When PtNiTe$_{4}$ (P2/m) is calculated with OFR2 (remark: doubtful: it includes the strain energy of another functional's geometry), the ΔH$_{f}$ is -0.3 eV per atom.
When SrAg$_{5}$Ga (I-4m2) is calculated with SevenNet-l3i5 (machine-learned potential), the ΔH$_{f}$ is -0.2 eV per atom.
We ran r2SCAN+rVV10 on InB$_{3}$As$_{4}$ (Cm) (remark: doubtful: it includes the strain energy of another functional's geometry) and found that its ΔH$_{f}$ is 0.1 eV per atom.
When InGa$_{5}$PSb$_{5}$ (Pmm2) is calculated with DFT-LDA (remark: doubtful: it includes the strain energy of another functional's geometry), the ΔH$_{f}$ is -0.1 eV per atom.
We ran DFT (r2SCAN) on CsBaSb (P4/nmm) and found that its ΔH$_{f}$ is -1.0 eV per atom.
When La2YScO6 (P1) is calculated with optB88-vdW (remark: doubtful: it includes the strain energy of another functional's geometry), the ΔH$_{f}$ is -3.8 eV per atom.
When Mo2VSi6 (C222) is calculated with DFT (PBEsol), the ΔH$_{f}$ is -0.6 eV per atom.
When In$_{2}$Ga$_{2}$AlP$_{5}$ (Imm2) is calculated with DFT (PBEsol), the ΔH$_{f}$ is -0.4 eV per atom.
We ran BEEF-vdW on SrHgSi (P6$_{3}$/mmc) and found that its ΔH$_{f}$ is -0.3 eV per atom.
When SrTa$_{2}$Si$_{2}$C (P4/mmm) is calculated with LAK, the ΔH$_{f}$ is -0.4 eV per atom.
We ran hybrid DFT (HSE06) on TiPtO4 (I41md) (remark: doubtful: it includes the strain energy of another functional's geometry) and found that its ΔH$_{f}$ is -1.9 eV per atom.
We ran PET-MAD-S 1.6 (machine-learned potential) on NaCaP (P4/nmm) and found that its ΔH$_{f}$ is -1.0 eV per atom.
We ran DFT (r2SCAN) on Pt$_{2}$AuIn (P4/mmm) and found that its ΔH$_{f}$ is -0.4 eV per atom.
When Ti$_{2}$VAg (P4$_{2}$/mmc) is calculated with DFT (PBEsol), the ΔH$_{f}$ is 0.1 eV per atom.
We ran PET-OMat-S (machine-learned potential) on Ga$_{5}$PAs$_{2}$Sb$_{2}$ (Imm2) and found that its ΔH$_{f}$ is -0.2 eV per atom.
We ran DFT (r2SCAN) on Sr$_{4}$Ir$_{4}$TlCdSi$_{2}$ (I4mm) and found that its ΔH$_{f}$ is -0.5 eV per atom.
When Ge$_{3}$Si$_{5}$ (I-42m) is calculated with DFT (PBEsol), the ΔH$_{f}$ is 0.0 eV per atom.
When Li$_{2}$Ni$_{3}$Si (R-3m) is calculated with DFT (r2SCAN), the ΔH$_{f}$ is -0.3 eV per atom.
We ran OFR2 on SbTe$_{5}$ (P2/m) and found that its ΔH$_{f}$ is 0.0 eV per atom.
When NaSbTe$_{2}$ (R-3m) is calculated with DFT (r2SCAN), the ΔH$_{f}$ is -0.5 eV per atom.
We ran hybrid DFT (HSE06) on InCdBiBr2Cl4 (C2) and found that its ΔH$_{f}$ is -1.0 eV per atom.
When La$_{3}$ZrO (Pm-3m) is calculated with DFT (PBEsol), the ΔH$_{f}$ is -1.1 eV per atom.
We ran DFT (PBEsol) on ScZrNi$_{2}$ (P4/mmm) and found that its ΔH$_{f}$ is -0.4 eV per atom.
We ran PET-OMat-S (machine-learned potential) on Co2FeSn (P4/mmm) and found that its ΔH$_{f}$ is 0.0 eV per atom.